Computed values

- ScTi5Ir6 (Immm), 193Ir Mössbauer spectrum: r²SCAN site-averaged isomer shift δ_IS (rel. to Ir metal) 1.26 mm/s
- Y6Te5S (C2/m): HSE06 bandgap calculated with spin–orbit coupling (SOC) 0.00 eV
- CuMnRuO6 (C2/c): r2SCAN+U D(E_F) 0.13 per eV per atom
- Pu₂Ba₃LiO₉ (P1): r2SCAN+U NN Pu–O separation 1.98 angstrom, NN Li–O separation 2.07 angstrom, NN Ba–O separation 2.78 angstrom
- CuAu-ordered Ga₂AsP: r²SCAN As 4p-band center vs. VBM (occupied states) -2.95 eV, P 3p orbital occupancy per atom 3.7, P 3p-band center vs. VBM (occupied states) -3.28 eV
- Cu₄Sr₂SbAs₃ (P4̄m2): r²SCAN Cu 3d orbital occupancy per atom 9.8, occupied Cu 3d band center relative to the Fermi level -3.08 eV, Sb 5s orbital occupancy per atom 1.8, occupied Sb 5s band center relative to the Fermi level -9.60 eV, Sb 5p orbital occupancy per atom 3.8, occupied Sb 5p band center relative to the Fermi level -3.67 eV
- V₃Pd₂TeS₆ (P6̄2m): r²SCAN L* value 74, CIELAB a* -3, b* 5, C* value in CIELAB color space 5
- Ti₄FeSr₅O₁₅ (C2/m): r2SCAN+U avg. Bader vol. (Sr) 15.5 Å³, avg. Bader vol. (Fe) 6.7 Å³, avg. Bader vol. (Ti) 6.6 Å³, avg. Bader vol. (O) 12.4 Å³
- AlBa₂LiS₄ (P2₁/m): r²SCAN r2SCAN E_g w/o SOC 2.64 eV
- PuMoB4 (Pbam): r²SCAN avg. Bader vol. (Pu) 17.0 Å³, avg. Bader vol. (Mo) 12.8 Å³, avg. Bader vol. (B) 8.6 Å³
- Pd₃Gd₇ (P6₃mc): r²SCAN ΔE_f -0.54 eV atom⁻¹
- Ce4OS6 (P63mc): r²SCAN total magnetic moment per atom 0.18 μB per atom
- GaAu₅ (Cmmm): r²SCAN plasma energy 6.79 eV, rms electron group velocity at E_F 10.2 ×10⁵ m/s, ρ·λ 11.2 ×10⁻¹⁶ Ω m², ħω_p,min 6.23 eV, maximum plasma energy ħω_p 7.38 eV, resistivity–mean free path product along the best axis 9.35 ×10⁻¹⁶ Ω m²
- VScC₂ (P6₃/mmc): r²SCAN ΔE_f -0.65 eV atom⁻¹
- Au₅PdCa₆ (Cmmm): r²SCAN volume-normalised absorption cross-section of a small spherical particle in water over 400–700 nm 37 μm²/μm³, volume-normalised absorption cross-section of a small spherical particle in water over 700–1350 nm 7.5 μm²/μm³
- SrZnF4 (P21/c): r²SCAN C44 44.2 GPa, C55 21.5 GPa, C66 12.6 GPa, C15 -6.2 GPa, C25 -5.8 GPa, C35 -9.7 GPa
- BiSnPd₄Mg₂ (R3̄m): r²SCAN ρλ product along the least favorable axis 12.4 ×10⁻¹⁶ Ω m²
- Sn₆Rh₇Hf₄ (Im3̄m): r²SCAN calculated electronic band gap 0.00 eV
- C₂₀H₂₄Cd₂Cl₄N₂O₄ (P1̄): r2SCAN+rVV10 average QTAIM charge of N -1.13 e, average QTAIM charge of H 0.15 e, average QTAIM charge of Cd 1.28 e, average QTAIM charge of C 0.20 e, average QTAIM charge of O -1.26 e, average QTAIM charge of Cl -0.67 e
- Nb₅Sb₄ (I4/m): r²SCAN L* value 75, CIELAB a* 0.00, b* 2, C* value in CIELAB color space 2
- Y₅Sb₃ (Pnma): r2SCAN+rVV10 DOS at E_F with SOC 0.67 per eV per atom
- Co₃La₂Si (R3̄m): r²SCAN magnetization 0.034 T, spin polarisation P(E_F) 1 %
- RuCu₂Sr₃O₉ (P3̄m1): r2SCAN+U D(E_F) 0.41 per eV per atom
- In₂Ni₈P (P4/mmm): r²SCAN cell volume per atom 12.3 A^3/atom
- TiHfC (Pmmn): r²SCAN average QTAIM charge of Hf 0.74 e, average QTAIM charge of Ti 1.48 e, average QTAIM charge of C -2.23 e
- CrZr₆Te₂ (P6̄2m): r²SCAN bulk elastic modulus 107 GPa
- Ga₃Pt₄Sr₂Ge (P4̄m2): r²SCAN NN Pt–Ga separation 2.52 angstrom, NN Pt–Ge separation 2.55 angstrom, NN Sr–Pt separation 3.33 angstrom
- Al₂BiLaO₆ (Imm2): r2SCAN with spin–orbit coupling spin splitting ΔE_VB 13 meV, conduction-band spin splitting 24 meV, spin-splitting parameter α of the conduction band 0.36 eV Å
- C₄H₈Br₂CdO₄Pb₂ (P1̄): r2SCAN+rVV10 Pb 6s orbital occupancy per atom 1.9, Pb 6s-band center vs. VBM (occupied states) -5.71 eV, Pb 6p orbital occupancy per atom 1.0, Pb 6p-band center vs. VBM (occupied states) -2.60 eV, Cd 4d orbital occupancy per atom 10, Cd 4d-band center vs. VBM (occupied states) -6.90 eV
- PdIrTi₆ (I4/mmm): r²SCAN L* value 78, CIELAB a* 4, b* 4, C* value in CIELAB color space 6
- OsCs₂Br₂Cl₄ (I4/mmm): r2SCAN+rVV10 electron DOS effective mass 11 m₀, effective conduction band density of states (300 K) 9.1e+20 cm⁻³, spacing of the two lowest conduction bands in the spin channel of the CBM 0.01 eV, m_h* 4.3 m₀, m*_DOS,h 3.4 m₀, valence-band effective DOS at 300 K 1.6e+20 cm⁻³
- Er4Pt9Al24 (P-1): r²SCAN (remark: 4f levels left out) bandgap calculated with spin–orbit coupling (SOC) 0.00 eV